fluorinated α-Al2O3(0001), with 10.2 F per nm², ligand transfer F* + AlH(CH3)2 → H* + AlF(CH3)2, which hands H to a top Al atom (originally bonded to 2 O and 2 F), 1.37 nm² cell
functional: r²SCAN+rVV10
remark: the starting site has a lower form
length of the new H-Al bond in the product: 1.55 Å

fluorinated bixbyite Y2O3(111), F areal density 3.1 × 10¹⁴ cm⁻², reaction Y* + 3 F* + 2 HI(g) → Y vacancy + YFI2(g) + 2 HF(g) at a top Y atom (originally bonded to 3 O and 3 F), 1.94 nm² supercell
functional: rev-vdW-DF2//r²SCAN+rVV10
remark: r2SCAN+rVV10 missed its lab check on which materials etch
overall reaction energy per atom removed: 8.18 eV

bare h-La2O3(0001), band of the Si-O stretch of O bonded to three La and Si (mixed with the rock of CH3 bonded to Si; skeletal bend at La bonded to six O; the lower in wavenumber of 2 such; one mode per cell) at the reacting site after the step SiMe3(NMe2) → SiMe3* + NMe2*, 1.2 nm² surface cell
functional: r²SCAN+rVV10
remark: the product may have lower forms
mean length of the stretching bonds: 1.652 Å
Cartesian force constant between the bond's two atoms (along the bond): 22.8 eV/Å²
share of the named motion in the band: 39 %

the reaction IrH(PF3)4(g) + 4 N2O(g) → Ir(s) + 4 POF3(g) + 1/2 H2(g) + 4 N2(g)
functional: ωB97M-V with measured sublimation enthalpies
remark: this method missed its lab check
reaction enthalpy at 298 K: -12.89 eV

β-Ga2O3, Hg at the Ga position, charge 0, spin 1/2, on the Ga site with 6 O at a mean 2.00 Å, about C1 symmetry, nucleus: Ga with 6 O at 1.94 to 2.04 Å, 3.13 Å from the atom with the most spin
functional: r²SCAN on HSE06 geometries
remark: the isotropic part lacks core polarization; in a test radical the isotropic part was over 25% off the all-electron value
isotropic ⁶⁹Ga hyperfine coupling a: -22.2 MHz
axial ⁶⁹Ga hyperfine coupling b (A∥ = a + 2b): -0.32 MHz

cubic WN [Pm-3m, No. 221], Br diffusing interstitially, resting state: Br_N + kicked-out N
functional: RPBE on rescaled r²SCAN geometries
remark: not checked against measurements; the lowest interstitial has a host atom off its site, which may take a high barrier to reach; in the undisturbed crystal it would dissolve less, bind to vacancies much more strongly and perhaps move faster; the small cell strains the interstitial, raising its energy; a lower path may have been missed
migration barrier for diffusion in three dimensions (without zero-point energy): 4.63 eV
migration barrier for diffusion in three dimensions (with zero-point energy from r2SCAN): 4.62 eV

a-GaZnO (Ga:Zn = 5:1), O atom (bonded to 3 Ga; 2.24 Å from the defect) at interstitial H (charge -1; as H on metal; nearest metals Ga at 1.7 Å, Ga at 1.9 Å, Ga at 2.7 Å, Ga at 3.3 Å and Ga at 3.4 Å)
functional: DFT (r2SCAN)
remark: not checked against measurements; a learned potential made the glass; usually not the lowest form at this charge; without the cell's charged background, about 0.2 eV higher per unit of positive charge; with the core hole its sign may differ
initial-state O 1s binding-energy shift (relative to its element's mean in the defect-free film): 0.12 eV
initial-state O 1s binding-energy shift (relative to the same atom without the defect): -0.42 eV

wurtzite AlN [P63mc], Mg on Al's site next to Si on Al's site, charge +1, spin 1/2, about C1 symmetry, nucleus: Al with 4 N at 1.89 to 1.90 Å, 2.87 Å from the atom with the most spin
functional: hybrid DFT (HSE06)
remark: rough, as it's sensitive to the k-mesh; the isotropic part lacks core polarization
principal ²⁷Al hyperfine value (smallest in size): 8.35 MHz
principal ²⁷Al hyperfine value (middle in size): 8.35 MHz
principal ²⁷Al hyperfine value (largest in size): 9.66 MHz

adsorbate-free Cu(111), surface Cu atom (bonded to H and 9 Cu; level with the adsorbate-free surface's top heavy atom; one of 3 alike) beside the adsorbed product of the step Me* → CH2* + H* (earlier: Me is adsorbed alone), adsorbate coverage of 1.14 per nm²
functional: PBEsol ΔSCF on r²SCAN+rVV10 geometries
remark: the product may have lower forms
core-level Cu 2p3/2 binding energy (from the Fermi level, calibrated to one measured line): 932.71 eV
core-level Cu 2p3/2 binding-energy shift (relative to the substrate's own line): -0.10 eV

adsorbate-free Ta(110), Mo atom (in C5MoO5; bonded to 5 C, and to 2 Ta of the surface) of the adsorbed product of the step Mo(CO)6 → Mo(CO)5* + CO*, adsorbate coverage of 0.81 per nm²
functional: RPBE ΔSCF on r²SCAN+rVV10 geometries
remark: its lab check passed, but had no case like this; its calibration, in a metal, may not carry over; the product may have lower forms; less sure for a transition metal in a compound
core-level Mo 3d5/2 binding energy (from the Fermi level, calibrated to one measured line): 227.85 eV

Al0.67Sc0.33N:Hf,C (layered hexagonal, planarity enforced, Hf = 2.08% of cations, C = 2.08% of anions), zero pressure, one Al31Sc16HfCN47 SQS
functional: DFT-LDA
remark: not checked against measurements
lattice constant a: 3.419 Å
lattice constant c: 4.249 Å

NbSi2 [P6222], C40 structure
functional: DFT (PBEsol)
lattice constant a: 4.770 Å
lattice constant c: 6.575 Å
experimental value: a = 4.785, c = 6.576 Å (CrSi2 type (C40), X-ray diffraction)

rutile (TiO2), Ru at the Ti position, charge +3, spin 1/2, about Cs symmetry, nucleus: Ru with 6 O at 1.74 to 2.13 Å, part of the defect and with the most spin
functional: hybrid DFT (HSE06)
net spin on the atom (in its Voronoi cell): 0.748 electrons
net s spin on the atom (in its PAW sphere): 0.003 electrons
net p spin on the atom (in its PAW sphere): 0.002 electrons
net d spin on the atom (in its PAW sphere): 0.749 electrons

ScAl [Pm-3m], Y migration by the vacancy mechanism, on Sc's site, paired with a vacancy of Sc
functional: RPBE on r²SCAN geometries
remark: the same calculation in r2SCAN missed its lab check; the whole cell distorts, so it may depend on the cell's size; an upper bound
activation energy of diffusion at a fixed vacancy concentration: 1.33 eV

adsorbate-free Mo(110), O atom (bonded to C) of intact adsorbed Co(CO)3(NO), adsorbate coverage of 0.89 per nm²
functional: r²SCAN ΔSCF on r²SCAN+rVV10 geometries
remark: its lab check passed, but had no case like this; a charge-transfer final state, so the main line may lie higher
core-level O 1s binding energy (from the Fermi level, calibrated to one measured line): 532.43 eV

aqueous Si-Ge scission with F⁻ as the etching species (SiH2(GeH3)-GeH3 cluster for SiGe), 1 further explicit water, etchant at 1 mol/L, associative path
functional: ωB97M-V/SMD//B3LYP-D4
remark: this method missed its lab check; with so few waters the barrier may be far off; ωB97M-V's barriers for Ge and SiGe are far above those from measured etch rates
gas-phase electronic part of the Gibbs energy barrier at 25 °C: -132.5 kJ/mol
continuum solvation part of the Gibbs energy barrier at 25 °C: 139.8 kJ/mol
zero-point part of the Gibbs energy barrier at 25 °C: -7.5 kJ/mol
thermal enthalpy part of the Gibbs energy barrier at 25 °C: 0.8 kJ/mol
entropic (-TΔS) part of the Gibbs energy barrier at 25 °C: 39.2 kJ/mol